formula  space group  case  method  remark  result
Re3S4Cl  P-1  +1.5% isotropic strain within the (001) plane  PBE0@PBE  -  computed energy gap 2.68 eV
LiCaAlAs2  Pmmm  -  PET-OMat-S (machine-learned potential)  without LO-TO splitting  top zone-centre optical mode 377 cm^-1
Sr2InPO6  Fm-3m  -  PBEsol  without LO-TO splitting  top zone-centre optical mode 831 cm^-1
Ta2W3N5  P-6m2  +1.6% isotropic strain within the (0001) plane  PBE  -  cell volume per atom 10.8 A^3/atom